Simulation summary

Within r2SCAN+D3(BJ), a sheet of SnZnTe2 (two layers, parallel, Te over a hollow) is found to have a theoretical direct gap E_g,dir of 0.760 eV.
monoclinic Ta4Se7S (space group Cm, no. 8) was studied in LDA (remark: doubtful), where its DOS within ~0.4 eV of E_F equals 0.642 states/eV per atom.